At the r2SCAN+rVV10 level, wurtzite-type GaN with scandium substituted on 50% of the cation sites ((0001) epitaxial film, +2% biaxial strain, alloy modeled by one Ga24Sc24N48 SQS, polarization reversal of 48 formula units along the lowest path found without constraints) shows a volume per cation site (at the transition state) of 24.90 Å³, a c/a ratio (at the transition state) of 1.400 and a calculated band gap (at the transition state) of 2.26 eV.